Simulation summary

Formula	Symmetry	Method	Mass density [g/cc]	Decomposition energy (negative if stable) [meV atom⁻¹]	Cohesive energy per atom [eV atom⁻¹]
Li2CdGeO4	Pmn2_1, orthorhombic	DFT-r2SCAN	4.70	-23	4.37